DFT-PBE gives HgSr₂B₂O₆ (space group No. 166) (-3% biaxial strain in the (0001) plane) an energy difference ΔE with respect to the unstrained lattice of 18.41 meV/atom and a half-trace of the in-plane stress tensor (compression negative) of -7.563 GPa.